First-principles data

formula	symmetry	theory	result
Ti2Ca3Si4O14	C2/c	r²SCAN+U	closest Si–O contact distance 1.60 angstrom; closest Ti–O contact distance 1.91 angstrom; closest Ca–O contact distance 2.23 angstrom
beta-Ti2Se	-	r2SCAN meta-GGA	closest Ti–Se contact distance 2.52 angstrom